{"formula": "C2 Cu1 Ga1 Hf4", "sg": "P-6m2, No. 187", "case": "nickel substituting for copper, site fraction 1/4", "xc": "r2SCAN+rVV10", "density of states within about 0.4 eV of the Fermi energy [states/eV per atom]": 0.423}
{"formula": "Co4 Ge2 Si2 Zr3", "sg": "Immm, No. 71", "case": "neutral missing silicon atom, simulation box of 33 atoms", "xc": "optB88-vdW", "density of states within about 0.4 eV of the Fermi energy [states/eV per atom]": 0.747}
{"formula": "Ge1 La2 Ni4 Si3", "sg": "P-4m2, No. 115", "case": "neutral lanthanum antisite on the nickel site (site 2 of 3), simulation box of 30 atoms", "xc": "MVS", "density of states within about 0.4 eV of the Fermi energy [states/eV per atom]": 0.510}
{"formula": "Zr4AuSnC2", "sg": "P-6m2", "case": "Pt substituting for Au, 1 in 4", "xc": "MS-PBEl", "density of states within about 0.4 eV of the Fermi energy [states/eV per atom]": 0.502}
{"formula": "Ge6 Ru7 Zr4", "sg": "Im-3m, No. 229", "case": "silicon substituting for germanium, site fraction 1/12", "xc": "r²SCAN", "density of states within about 0.4 eV of the Fermi energy [states/eV per atom]": 0.502}
{"formula": "Al1 Fe1 Ir1 Mn1", "sg": "R3m, No. 160", "case": "cobalt substituting for iridium, site fraction 1/8", "xc": "HISS", "density of states within about 0.4 eV of the Fermi energy [states/eV per atom]": 0.289, "spin polarization P close to the Fermi level [%]": -6.06, "total spin moment per cell [μB]": 19.4, "maximum site-projected spin moment [μB]": 4.152}
{"formula": "C2 N4 Nb3 Zr3", "sg": "P4mm, No. 99", "xc": "PBEsol", "density of states within about 0.4 eV of the Fermi energy [states/eV per atom]": 0.350}
{"formula": "Al1 Cu1 Mg14", "sg": "P-6m2, No. 187", "case": "neutral aluminum antisite on the magnesium site (next to 12 Mg), simulation box of 48 atoms", "xc": "HSE06", "density of states within about 0.4 eV of the Fermi energy [states/eV per atom]": 0.303}
{"formula": "θ-Al2Cu", "sg": "I4/mcm", "xc": "PBEsol", "density of states within about 0.4 eV of the Fermi energy [states/eV per atom]": 0.341}
{"formula": "Bi1 F6 Ni1", "sg": "R-3, No. 148", "xc": "MS0", "density of states within about 0.4 eV of the Fermi energy [states/eV per atom]": 0.252, "maximum site-projected spin moment [μB]": 1.300}
{"formula": "Ge2 P1 V6", "sg": "P31m, No. 157", "case": "neutral interstitial oxygen, simulation box of 27 atoms", "xc": "PBEsol", "density of states within about 0.4 eV of the Fermi energy [states/eV per atom]": 0.764}
{"formula": "B2 Ir3 Sc1", "sg": "P6/mmm, No. 191", "xc": "r2SCAN-L", "remark": "doubtful: the cell's symmetry or starting geometry may have kept it from a lower structure", "density of states within about 0.4 eV of the Fermi energy [states/eV per atom]": 0.401}
{"formula": "Co1 Cu5 Y6", "sg": "C2/m, No. 12", "xc": "r2SCAN+rVV10", "density of states within about 0.4 eV of the Fermi energy [states/eV per atom]": 0.652}
{"formula": "Ag4 Al7 Cu2 In1", "sg": "Pm, No. 6", "case": "close dopant pair", "xc": "PBEsol", "density of states within about 0.4 eV of the Fermi energy [states/eV per atom]": 0.344, "defect–defect interaction energy (negative if attractive) [eV]": -0.054}
{"formula": "L12 Fe3Pt", "sg": "Pm-3m", "xc": "HSE06", "density of states within about 0.4 eV of the Fermi energy [states/eV per atom]": 0.620, "spin polarization P close to the Fermi level [%]": -72.36, "maximum site-projected spin moment [μB]": 3.299, "experiment": "ordered moment = 2.7 μB (ordered fcc, for Fe)"}
{"formula": "C5 Hf2 W1 Zr2", "sg": "R3m, No. 160", "case": "titanium substituting for hafnium (site 2 of 2), 25% Ti substitution", "xc": "r2SCAN+SOC", "density of states within about 0.4 eV of the Fermi energy [states/eV per atom]": 0.213}